HSE gives the V_O–V_O pair in alpha-quartz silicon(IV) oxide (P3221) (charge -1, spin 1/2, about C2 symmetry, nucleus: Si with 3 O at 1.66 to 1.68 Å and 1 Si at 2.53 Å, 2.53 Å from the atom with the most spin, mean of 2 alike) an integrated spin magnetization in the atom's Voronoi volume of 0.204 electrons, an integrated s spin density inside the atomic PAW sphere of 0.056 electrons, a l = 1 component of the spin population in the atom's PAW sphere of 0.046 electrons and a d-projected spin magnetization within the atom's PAW sphere of 0.006 electrons. PBEsol on HSE06 geometries predicts that Ni on Si's site in diamond cubic Si (Fd-3m) (charge +1, spin 1/2, about C3v symmetry, nucleus: Si with 4 Si at 2.35 to 2.37 Å, 5.99 Å from the atom with the most spin, mean of 3 alike) (remark: sensitive to the k-mesh) has an integrated spin magnetization in the atom's Voronoi volume of 0.012 electrons. DD-PBE0 on HSE06 geometries gives B_i in 4H-carborundum (P63mc) (4H polytype, charge 0, spin 1/2, about Cs symmetry, nucleus: Si with 3 C at 1.86 to 1.87 Å and 1 B at 1.87 Å, 2.88 Å from the atom with the most spin) (remark: this charge is never the stable one) an integrated spin magnetization in the atom's Voronoi volume of 0.062 electrons. PBEsol on HSE06 geometries gives interstitial Fe in β-Si3N4 (P63/m) (charge +2, spin 2, about Ci symmetry, nucleus: Fe with 6 N at 2.38 Å, part of the defect and with the most spin) an integrated spin magnetization in the atom's Voronoi volume of 3.532 electrons. r2SCAN on HSE06 geometries gives C_O in monoclinic hafnium(IV) oxide (charge +1, spin 1/2, on the O site with 3 Hf at a mean 2.08 Å, about C1 symmetry, nucleus: C with 1 O at 1.46 Å and 2 Hf at 2.14 to 2.20 Å, part of the defect and with the most spin) an integrated spin magnetization in the atom's Voronoi volume of 0.718 electrons. PBEsol on HSE06 geometries predicts that the V_P–V_Ga pair in gallium monophosphide (charge +2, spin 1, about Cs symmetry, nucleus: P with 4 Ga at 2.36 to 2.37 Å, 3.89 Å from the atom with the most spin, mean of 2 alike) has an integrated spin magnetization in the atom's Voronoi volume of 0.039 electrons. r2SCAN on HSE06 geometries predicts that interstitial Ni in wurtzite GaN (P63mc) (charge +1, spin 1/2, about Cs symmetry, nucleus: Ni with 3 N at 1.92 to 1.98 Å and 6 Ga at 2.31 to 2.46 Å, part of the defect and with the most spin) has an integrated spin magnetization in the atom's Voronoi volume of 0.794 electrons.